{"formula": "Hf0.5Zr0.5O2:(Ba,W) in the polar Pca2₁ phase, on 3.12% and 3.12% of cation sites respectively", "case": "stress-free, one quasi-random Hf15Zr15BaWO64 cell", "xc": "HSE06", "orientationally averaged static dielectric constant, clamped cell": 26.0, "ε_11^S (static, a = long axis)": 21.3, "static relative permittivity ε_r along the b axis at constant strain": 28.6, "static dielectric constant along the polar c axis at fixed strain": 28.0}
{"formula": "(Sc, Nb) co-doped SrZrO3 perovskite (1 Sc and 1 Nb on Zr sites per 8 f.u.)", "case": "lowest arrangement found, stress-free, space group P-1, pseudocubic axes a ≤ b ≤ c, single domain at 0 K and fixed strain", "xc": "PBEsol", "remark": "the same calculation in r2SCAN+rVV10 missed its lab check; its force constants are noisier than usual", "average static permittivity ⟨ε_s⟩": 43.5, "zero-frequency relative permittivity along a": 40.1, "b-axis static dielectric constant": 44.7, "static k value in the c direction": 45.7}
{"formula": "ZrO2:(Si,Ce) in the polar Pca2₁ phase, on 3.12% and 3.12% of cation sites respectively", "case": "stress-free, one quasi-random Zr30SiCeO64 cell", "xc": "PBEsol", "orientationally averaged static dielectric constant, clamped cell": 27.9, "ε_11^S (static, a = long axis)": 23.0, "static relative permittivity ε_r along the b axis at constant strain": 30.3, "static dielectric constant along the polar c axis at fixed strain": 30.5}
{"formula": "monoclinic Hf0.5Zr0.5O2, space group P21/c, with Ba on 3.12% and Ta on 6.25% of cation sites", "case": "stress-free, one quasi-random Zr15Hf14Ta2BaO64 cell", "xc": "r2SCAN+rVV10", "orientationally averaged static dielectric constant, clamped cell": 19.8, "minimum principal static dielectric constant (clamped, constant strain)": 15.8, "intermediate principal value of the clamped static dielectric tensor": 21.0, "highest principal component of the static clamped-strain permittivity": 22.5}
{"formula": "polar orthorhombic (Pca21) Hf0.5Zr0.5O2 with Ho on 18.8% of the cation sites and compensating vacancies on 4.69% of the O sites", "case": "stress-free, one quasi-random Hf13Zr13Ho6O61 cell", "xc": "HSE06", "remark": "the polar phase is strongly distorted; a more distorted form of the stress-free polar phase is lower", "orientationally averaged static dielectric constant, clamped cell": 24.3, "ε_11^S (static, a = long axis)": 21.1, "static relative permittivity ε_r along the b axis at constant strain": 23.5, "static dielectric constant along the polar c axis at fixed strain": 28.4}
{"formula": "(In, Nb) co-doped CaTiO3 perovskite (1 In and 1 Nb on Ti sites per 8 f.u.)", "case": "lowest arrangement found, stress-free, space group P1, pseudocubic axes a ≤ b ≤ c, single domain at 0 K and fixed strain", "xc": "PBEsol", "remark": "the same calculation in r2SCAN+rVV10 missed its lab check; the cell is polar, so this may be a frozen ferroelectric's response; r2SCAN+rVV10 overestimates undoped CaTiO3's permittivity", "average static permittivity ⟨ε_s⟩": 140, "zero-frequency relative permittivity along a": 206, "b-axis static dielectric constant": 118, "static k value in the c direction": 96.5}
{"formula": "tetragonal (P42/nmc) Hf0.5Zr0.5O2 with La on 12.5% of the cation sites and F on 6.25% of the anion sites", "case": "stress-free, one quasi-random Hf14Zr14La4O60F4 cell", "xc": "r2SCAN", "remark": "the same calculation in r2SCAN+rVV10 missed its lab check; the tetragonal cell is distorted, and is tetragonal only on average", "orientationally averaged static dielectric constant, clamped cell": 31.0, "minimum principal static dielectric constant (clamped, constant strain)": 26.1, "intermediate principal value of the clamped static dielectric tensor": 31.7, "highest principal component of the static clamped-strain permittivity": 35.2}
{"formula": "rock-salt MgO with 1 B for Mg and 1 Li for Mg in 16 formula units", "case": "lowest arrangement found, stress-free, space group Cm, pseudocubic axes a ≤ b ≤ c, single domain at 0 K and fixed strain", "xc": "r2SCAN+rVV10 with PBEsol's Born charges and ε∞", "remark": "this method missed its lab check; r2SCAN+rVV10 misses the rise in permittivity seen in real (Be,Mg)O films", "average static permittivity ⟨ε_s⟩": 9.61, "zero-frequency relative permittivity along a": 9.40, "b-axis static dielectric constant": 9.40, "static k value in the c direction": 10.0}
{"formula": "(Y, Ta) co-doped SrZrO3 perovskite (1 Y and 1 Ta on Zr sites per 8 f.u.)", "case": "lowest arrangement found, stress-free, space group P-1, pseudocubic axes a ≤ b ≤ c, single domain at 0 K and fixed strain", "xc": "r2SCAN+rVV10 with PBEsol's Born charges and ε∞", "remark": "this method missed its lab check", "average static permittivity ⟨ε_s⟩": 39.4, "zero-frequency relative permittivity along a": 44.3, "b-axis static dielectric constant": 42.0, "static k value in the c direction": 32.0}
{"formula": "tetragonal polymorph of Hf0.75Zr0.25O2 (P42/nmc) with silicon replacing 6.25% of the host cations", "case": "stress-free, one quasi-random Hf23Zr7Si2O64 cell", "xc": "PBEsol", "remark": "the same calculation in r2SCAN+rVV10 missed its lab check; the tetragonal cell is distorted, and is tetragonal only on average; the cell is held, and may deform if free", "orientationally averaged static dielectric constant, clamped cell": 41.9, "minimum principal static dielectric constant (clamped, constant strain)": 20.7, "intermediate principal value of the clamped static dielectric tensor": 41.9, "highest principal component of the static clamped-strain permittivity": 63.1}
{"formula": "Ba4Ti3O10 member of the Ruddlesden-Popper homologous series", "case": "(001) film at 0% biaxial strain, space group Fmm2, the ideal Ruddlesden-Popper cell's axes a ≤ b, single domain at 0 K and fixed strain", "xc": "LDA", "remark": "the same calculation in r2SCAN+rVV10 missed its lab check; the cell is polar, so this may be a frozen ferroelectric's response", "average static permittivity ⟨ε_s⟩": 98.7, "static dielectric constant ε_s normal to the film plane": 37.1, "zero-frequency relative permittivity along a": 130, "b-axis static dielectric constant": 130, "static k value in the c direction": 37.1}
{"formula": "perovskite BaZrO3 with 4 Sn for Zr in 8 formula units", "case": "one quasi-random cell, stress-free, space group P42/mmc, pseudocubic axes a ≤ b ≤ c, single domain at 0 K and fixed strain", "xc": "r2SCAN+rVV10 with PBEsol's Born charges and ε∞", "remark": "this method missed its lab check", "average static permittivity ⟨ε_s⟩": 26.6, "zero-frequency relative permittivity along a": 26.4, "b-axis static dielectric constant": 26.4, "static k value in the c direction": 27.0}